W2C (Pbcn) (+2.4% uniaxial strain along [001]) was studied in PBE, where its DOS near E_F (about ±0.4 eV) equals 0.473 states/eV per atom.
MgZn4CdSe6 (C2) was studied in PBEsol, where its harmonic average of the effective mass of holes over crystal directions equals 0.249 mₑ.